Calculated properties

- trigonal CsInBiH (P3m1, #156): r2SCAN atomic volume 33.7 Å3/atom